Calculated properties

Within PBEsol, Cd1 Hg1 Mg1 S3 (P3m1) (fixed MgHgZnS$_{3}$ cell) is found to have a mean distance to the closest neighbouring atom of 2.422 angstrom and an average Cd-site bond length (4 nearest neighbors) of 2.457 angstrom. H2 S1 Sr2 (P-3m1) ([1-100], [0001] shear strain component = +2.25%) was studied in HSE06, where its mean distance to the closest neighbouring atom equals 2.605 angstrom, its shortest bond length from S to its first coordination sphere equals 2.970 angstrom and its longest center-to-vertex distance in the S coordination polyhedron equals 3.004 angstrom. monoclinic FeNbO4 (P2/c) (+2% biaxial strain in the (001) plane, other dimensions held) was studied in r²SCAN, where its mean distance to the closest neighbouring atom equals 1.935 angstrom, its shortest bond length from Nb to its first coordination sphere equals 1.894 angstrom and its longest center-to-vertex distance in the Nb coordination polyhedron equals 2.211 angstrom. Within PBEsol, As1 Cd1 Gd1 O1 (P4/nmm) (fixed GdZnAsO cell) is found to have a mean distance to the closest neighbouring atom of 2.481 angstrom and an average Cd-site bond length (8 nearest neighbors) of 2.744 angstrom. Within r²SCAN, Al2 B6 N5 P3 (P3m1) (uniaxially strained by +2% along [1-100], zero transverse strain) is found to have a mean distance to the closest neighbouring atom of 1.711 angstrom, a shortest bond length from B to its first coordination sphere of 1.551 angstrom and a longest center-to-vertex distance in the B coordination polyhedron of 1.967 angstrom. C4 O1 Zr8 (P-4m2) (biaxially strained by +1.5% in the (001) plane, cell otherwise fixed) was studied in r²SCAN, where its mean distance to the closest neighbouring atom equals 2.281 angstrom, its shortest bond length from C to its first coordination sphere equals 2.203 angstrom and its longest center-to-vertex distance in the C coordination polyhedron equals 2.358 angstrom. Within r²SCAN, TiNi5Cu2 (I4/mmm) (+1.6% biaxial strain in the (001) plane, other dimensions held) is found to have a mean distance to the closest neighbouring atom of 2.505 angstrom, a shortest bond length from Ti to its first coordination sphere of 2.521 angstrom and a longest center-to-vertex distance in the Ti coordination polyhedron of 2.584 angstrom. Within r²SCAN, Y2C electride (R-3m) (+1.5% biaxial strain in the (10-10) plane, other dimensions held) is found to have a mean distance to the closest neighbouring atom of 2.489 angstrom, a shortest bond length from C to its first coordination sphere of 2.489 angstrom and a longest center-to-vertex distance in the C coordination polyhedron of 2.508 angstrom. Within r²SCAN, Ti5Pb (Cmmm) (on the lattice of Ti5Ge) is found to have a mean distance to the closest neighbouring atom of 2.756 angstrom and an average Pb-site bond length (12 nearest neighbors) of 2.903 angstrom. Au3Cu4In2 (C2/m) (on the lattice of Au3Ag4In2) was studied in PBEsol, where its mean distance to the closest neighbouring atom equals 2.832 angstrom and its average Cu-site bond length (12 nearest neighbors) equals 2.918 angstrom. S1 Se3 Te2 Ti3 (P3m1) (fixed Zr$_{3}$SSe$_{3}$Te$_{2}$ cell) was studied in r2SCAN+D3(BJ), where its mean distance to the closest neighbouring atom equals 2.621 angstrom and its average Ti-site bond length (6 nearest neighbors) equals 2.658 angstrom. Ba1 Cl6 V1 (R-3) (uud spin arrangement) was studied in PBEsol, where its mean distance to the closest neighbouring atom equals 2.409 angstrom. Pd5 Pt1 Sn8 (P2/m) ([001], [010] shear strain component = +2.4%) was studied in r²SCAN, where its mean distance to the closest neighbouring atom equals 2.709 angstrom, its shortest bond length from Sn to its first coordination sphere equals 2.671 angstrom and its longest center-to-vertex distance in the Sn coordination polyhedron equals 3.077 angstrom. Within r²SCAN, Co1 Hf1 Mn1 Sn1 (F-43m) (fixed TiMnCoSn cell) is found to have a mean distance to the closest neighbouring atom of 2.608 angstrom and an average Hf-site bond length (8 nearest neighbors) of 2.608 angstrom. Ag1 Ba1 Cu1 O4 Sr1 (Pmmm) ([100], [001] shear strain component = +3.6%) was studied in r²SCAN, where its mean distance to the closest neighbouring atom equals 2.144 angstrom, its shortest bond length from Ag to its first coordination sphere equals 2.194 angstrom and its longest center-to-vertex distance in the Ag coordination polyhedron equals 2.194 angstrom. Ag2 O3 Si1 (P2$_{1}$2$_{1}$2$_{1}$) (biaxially strained by +1.5% in the (001) plane, cell otherwise fixed) was studied in r²SCAN, where its mean distance to the closest neighbouring atom equals 1.834 angstrom, its shortest bond length from Ag to its first coordination sphere equals 2.157 angstrom and its longest center-to-vertex distance in the Ag coordination polyhedron equals 2.943 angstrom.